adsorbate-free Cu(111), C atom (bonded to O and Ni, and to Cu of the surface; one of 3 alike) of intact adsorbed Ni(CO)4, adsorption density 1.14 nm⁻² by PBEsol ΔSCF on r2SCAN+rVV10 geometries (remark: its lab check passed, but had no case like this) → C 1s binding energy (referenced to the Fermi level, calibrated to one measured line) 286.11 eV